DFT (r2SCAN) predicts that a Ga atom (bonded to 5 O; 3.70 Å from the defect) at an O vacancy (charge 0; the missing O was bonded to 1 In and 3 Zn; nearest metals In at 1.4 Å, Zn at 1.7 Å, Zn at 2.1 Å, Zn at 2.4 Å and Ga at 3.7 Å) in amorphous InGaZnO4 (cooled at 270 K/ps) (remark: not checked against measurements; a learned potential made the glass; with the core hole its sign may differ) has a Ga 1s binding energy shift in the initial-state approximation, relative to the Ga mean in the pristine film of 0.04 eV and an initial-state ΔBE(Ga 1s) vs. the same atom without the defect of 0.18 eV.